Simulation summary

According to r2SCAN, Mg₃Ir₂Ag in P4/mmm has a heat of formation of -0.31 eV/atom.
According to r2SCAN, LaNiRhSnAs in P4/nmm has a heat of formation of -0.85 eV/atom.
At the r2SCAN level, Ni₂Rh₃Pt₄ in C2/m shows a heat of formation of -0.05 eV/atom.
According to r2SCAN, V₂CrPd₉ in P4/mmm has a heat of formation of -0.25 eV/atom.
At the r²SCAN+U+rVV10 level, KDyVCl₆ in P-31c shows a heat of formation of -2.21 eV/atom.
At the r²SCAN+rVV10 level, PaSnI₆ in C2/m shows a heat of formation of -0.89 eV/atom.
At the r2SCAN level, Rh₃Ga in Pmmn shows a heat of formation of -0.31 eV/atom.
At the r2SCAN level, Sc3PtZn2 in P-3m1 shows a heat of formation of -0.74 eV/atom.